DFT results

Formula, Case, Theory, Remark, "Isotropic part of the P-31 hyperfine tensor on the atom with the most spin, charge state +1 [MHz]"
"Si DB (3 C back-bonds) with P on the Si site, Al2O3/4H-SiC(0001) near-interface", "0.9 Å from the Al2O3/4H-SiC(0001) Si-face interface (interface 1), on the 4H-SiC side", hybrid DFT (HSE06), one site in one model; this method missed its lab check, 900.8